- alpha-quartz SiO2 (P3221), F on O's site next to Ge on Si's site, in its lowest form at each charge: DD-r²SCAN (remark: not checked against measurements) (0/+) level relative to the valence band maximum 5.90 eV, pressure derivative of the (+1/0) level position above the valence-band maximum 140 meV/GPa, pressure coefficient of the energy separation from the (+1/0) level up to the CBM -11 meV/GPa
- rhombohedral BaTiO3, Ti-site vanadium: DD-RSH-CAM (remark: less sure for a partly filled d or f shell; this method missed its lab check) (0/+) level relative to the valence band maximum 2.29 eV, donor ionization energy (0/+) 2.90 eV, acceptor ionization energy (-/0) 2.72 eV, (-/0) level's depth below the conduction band minimum 2.47 eV
- 4H-SiC, H–Sc complex (H_i–Sc_Si), lowest-energy structure taken separately for each charge: DD-r²SCAN (remark: not checked against measurements) (2-/0) level relative to the valence band maximum 2.73 eV, pressure derivative of the (0/-2) level position above the valence-band maximum 5 meV/GPa, pressure coefficient of the energy separation from the (0/-2) level up to the CBM -2 meV/GPa
- wurtzite AlN (P6_3mc), vacancy–B complex (Vac_N–B_Al), net spin moment: 0 μB for charge +3, 1 μB for charge +2: DFT-r2SCAN (remark: this method missed its lab check) (2+/3+) level relative to the valence band maximum 0.69 eV, (2+/3+) level's depth below the conduction band minimum 4.21 eV
- an extra Rh atom in amorphous MgSiO3, mean over cells' lowest sites: DFT-r2SCAN (remark: not checked against measurements; a learned potential made the glass) (2+/3+) level relative to the valence band maximum 0.86 eV, (+/2+) level relative to the valence band maximum 1.06 eV, (0/+) level relative to the valence band maximum 2.76 eV, acceptor ionization energy (-/0) 2.83 eV
- cubic Sc2O3 (Ia-3), interstitial Ru: r²SCAN with HSE06 band edges (remark: a lower state may be missing; less sure for a partly filled d or f shell; an unsure finite-size correction; the host's gap may be too narrow) (2+/3+) level relative to the valence band maximum 1.46 eV, (2+/3+) level's depth below the conduction band minimum 4.23 eV
- C (Fd-3m), Si–Mg complex (Si_C–Mg_C), lowest-energy structure taken separately for each charge: DFT-HSE06 acceptor ionization energy (-/0) 4.31 eV, pressure derivative of the (0/-1) level position above the valence-band maximum 10 meV/GPa, pressure coefficient of the energy separation from the (0/-1) level up to the CBM -4 meV/GPa
- trigonal YOF, Y-site Rh: r²SCAN with HSE06 band edges (remark: less sure for a partly filled d or f shell; the host's gap may be too narrow) (2-/-) level relative to the valence band maximum 3.76 eV, (2-/-) level's depth below the conduction band minimum 2.88 eV
- monoclinic HfO2 (P2_1/c), Lu–Lu complex (Lu_Hf–Lu_Hf), spin magnetic moments of 0 and 1 μB in charge states 0 and -1, respectively, metastable in charge state -1: DD-r²SCAN (remark: one charge is never the lowest (negative U)) acceptor ionization energy (-/0) 1.73 eV, (-/0) level's depth below the conduction band minimum 4.85 eV
- ordered Mg0.5Zn0.5O (Pmc2_1), O-site H, ordered alloy, 2a site coordinated by 2 Mg and 2 Zn at an average distance of 1.98 Å: DD-RSH-CAM + a hydrogenic model with r²SCAN's band mass (remark: the host's gap may be too wide; this method missed its lab check) (0/+) level relative to the valence band maximum 5.65 eV, donor ionization energy (0/+) 0.08 eV
- Si2N2O (Cmc21), F on O's site, net spin 0 μB at charge +1 and 1 μB at charge 0: HISS (remark: one charge is never the lowest (negative U); this method missed its lab check) (0/+) level relative to the valence band maximum 5.03 eV, donor ionization energy (0/+) 2.40 eV
- ordered AlSb0.5As0.5 (P-4m2), Al-site Na, alloy with ordered site occupancies: r²SCAN+rVV10 with HSE06 band edges + a polaron self-interaction correction (remark: spin-orbit coupling matters here, and is left out; may be too deep) (2-/-) level relative to the valence band maximum 0.94 eV, (2-/-) level's depth below the conduction band minimum 0.39 eV
- cubic SrTiO3 (Pm-3m), Ag on Ti's site: r²SCAN with HSE06 band edges (remark: less sure for a partly filled d or f shell; a charge may not be stable; the host's gap is unsure) (0/+) level relative to the valence band maximum 1.16 eV, donor ionization energy (0/+) 2.17 eV, acceptor ionization energy (-/0) 1.22 eV, (-/0) level's depth below the conduction band minimum 2.11 eV
- ordered Hf0.5Zr0.5O2 (Pc), H–Sc complex (H_i–Sc_Hf), net spin moment: 1 μB for charge -1, 0 μB for charge -2: DFT-r2SCAN (remark: one charge is never the lowest (negative U); this method missed its lab check) (2-/-) level relative to the valence band maximum 2.24 eV, (2-/-) level's depth below the conduction band minimum 2.23 eV
- ordered Ga0.5Al0.5Sb (P-4m2), Ni interstitial defect, alloy with ordered site occupancies: DD-RSH-CAM (remark: a lower state may be missing; spin-orbit coupling matters here, and is left out; a less sure level; may be too deep; less sure for a partly filled d or f shell; this method missed its lab check) (0/+) level relative to the valence band maximum 1.11 eV, donor ionization energy (0/+) 0.05 eV
- bixbyite In2O3, In-site Tc, In site surrounded by 6 O atoms averaging 2.18 Å away, m_tot(q = +2) = 2 μB, m_tot(q = +1) = 3 μB, q = +2 not in its ground-state configuration: DFT-r2SCAN (remark: this method missed its lab check) (+/2+) level relative to the valence band maximum 0.43 eV, (+/2+) level's depth below the conduction band minimum 1.24 eV